PET-OMAD-S (machine-learned potential) predicts that MgC2 (magnesium acetylide) [I4/mmm] has an atomic volume of 12.0 Å³ per atom. WC gives CaBi2SnO6 [R-3] (+0.75% biaxial strain in the (0001) plane) a calculated smallest direct gap of 2.834 eV.